DFT results

Formula, Space group, Case, Functional, Remark, Result
Cu2Pt, P-3m1, "(11-20) slab, 5.3 Å thick film", r2SCAN+SOC, doubtful: it includes the strain energy of another functional's geometry, γ_surf 1.95 J m⁻²
Zn2HgMgTe2Se2, P1, -, hybrid DFT (HSE06), -, V/N 28.4 Å^3/atom
Mg4Ag5AuInHg, P2/m, -, r2SCAN+SOC, doubtful: it includes the strain energy of another functional's geometry, enthalpy of mixing ΔH_mix from the P2/m end members Mg4Ag6InHg and Mg4Au6InHg -3.083 meV/atom
Sr2Zn3InGe4, P-4m2, "Si substituting for Ge (site 3 of 3), 12.5% Si", DFT (r2SCAN), "doubtful: the k-mesh, or the interpolation on it, may be too coarse", N(E) within ~0.4 eV of E_F 0.155 states/eV per atom
Cr4GeSe8, R-3m, "Mn substituting for Cr (site 2 of 2), 1 in 8", HSE12s, -, total spin magnetic moment of the cell 21.51 μ_B; largest local spin magnetic moment μ_spin 3.990 μ_B
ZrScPSe, R3m, "(11-20) slab, 5.5 Å thick film", r2SCAN+rVV10, -, N(E) within ~0.2 eV of E_F 0.554 states/eV per atom
Cu2Te, Cmcm, -, r2SCAN+D3(BJ), -, V/N 19.1 Å^3/atom
AlCr, -, "slab model of the (110) surface, around 11 angstroms thick, outermost aluminum swapped out for gallium", PBEsol+DMFT, -, calculated band gap 0.00 eV
Nb2Co3Ir3, Fmmm, -, DFT (PBEsol), -, formation energy per atom -0.40 eV atom⁻¹
ZnTiZr4, Cmmm, "neutral missing Zr atom (site 1 of 2), vs. pure elements, 36 atoms/cell", DFT (PBEsol), -, energy of formation 2.16 eV
wurtzite-derived BeSiN2, -, "Re substitutional on Si, site fraction 1/8", DFT (PBEsol), doubtful: two programs disagree under PBEsol, largest local spin magnetic moment μ_spin 0.446 μ_B
Cr3W, Fm-3m, "(110) slab, 10.3 Å thick film", DFT (PBEsol), -, average nearest-neighbour interatomic distance 2.443 angstrom; film thickness (nucleus to nucleus) 8.275 angstrom; shortest interatomic distance 2.402 angstrom
Hf3MnIr2, P4/mmm, -, DFT (PBEsol), -, formation energy per atom -0.68 eV atom⁻¹
MoTaB, -, "slab model of the (001) surface, thickness t ≈ 8 Å (ordered-cell indices)", hybrid DFT (HSE06), -, N(E) within ~0.2 eV of E_F 0.425 states/eV per atom
Al3PtY3Ge2, P-62m, "neutral Ge-on-Al antisite defect, vs. pure elements, 27 atoms/cell", DFT (r2SCAN), -, energy of formation 0.76 eV
Sn2AlNb5, I4/mcm, "(101) slab, 11.6 Å thick film", HISS, -, calculated band gap 0.00 eV
TiCl2, Fmm2, "sheet, 4 layers", HSE06+D3, -, calculated lowest direct band-gap energy E_dir 1.629 eV
Al2Zn2Y, Fmmm, -, MACE-MPA-0 (machine-learned potential), -, V/N 18.6 Å^3/atom
In2Ga6P7As, R3m, "Sn substituting for Ga (site 5 of 6), 1 in 18", DFT (PBEsol), -, calculated largest energy gap near the Fermi level 0.464 eV; calculated HOMO-LUMO energy gap ΔE_HL 0.000 eV
Ca4Sn2N, I41/amd, "(001) surface, 21.5 Å film", hybrid DFT (HSE06), -, calculated band gap 0.00 eV
Bi2Sb2Se3Te3, -, "neutral Bi-on-Te antisite defect (3-fold site) in a sheet, 20 atoms per supercell", LAK, doubtful, electron affinity (EA) 4.68 eV
Fe4TaHf, F-43m, -, r2SCAN+rVV10, -, formation energy per atom -0.16 eV atom⁻¹
HgCu2GeS2Te2, Fmm2, "(110) slab, 14.5 Å thick film", DFT (PBEsol), "doubtful: the cells may differ in a second way, such as a distortion that only some of them made, so their differences needn't come from the stated change", γ_surf 0.42 J m⁻²
GaPd2Mg, P4/mmm, "neutral Ga-on-Pd antisite defect, vs. pure elements, 32 atoms/cell", DFT (PBEsol), -, energy of formation 1.24 eV
Zr3SSe4Te, P3m1, "As substituting for S, 1 in 4", r2SCAN+rVV10, "doubtful: the average over energy may be far from the value at the Fermi level itself, and can even change the other way", N(E) within ~0.4 eV of E_F 0.125 states/eV per atom
SnVTi, I4/mmm, -, PET-MAD-S 1.6 (machine-learned potential), -, elastic stiffness coefficient c44 52.24 GPa; Voigt-Reuss-Hill Poisson ratio ν_VRH 0.323
Au3K2CsSb2, R-3m, "neutral Cs-on-K antisite defect, vs. pure elements, 32 atoms/cell", PET-OMat-S (machine-learned potential), -, energy of formation 0.06 eV
Bi2Sr2O2Te3, C2/m, "neutral Te-on-Bi antisite defect, vs. pure elements, 27 atoms/cell", r2SCAN+D3(BJ), -, energy of formation 1.65 eV
Ni2ZrSc, Fm-3m, -, DFT (r2SCAN), -, lattice constant a 6.346 angstrom; crystallographic density D_x 6.591 g/cm3; average nearest-neighbour interatomic distance 2.748 angstrom; shortest interatomic distance 2.748 angstrom
KZrF5, Immm, "(100) surface, 10.4 Å film", hybrid DFT (HSE06), -, γ_surf 0.30 J m⁻²
Nb3B2, P4/mbm, "(101) slab, 7.2 Å thick film", DFT (r2SCAN), -, average nearest-neighbour interatomic distance 2.162 angstrom; film thickness (nucleus to nucleus) 6.482 angstrom; shortest interatomic distance 1.787 angstrom
Zn2Ir4ZrHf, P4/mmm, "neutral missing Ir atom, 32 atoms per supercell", HSE03, -, N(E) within ~0.4 eV of E_F 0.210 states/eV per atom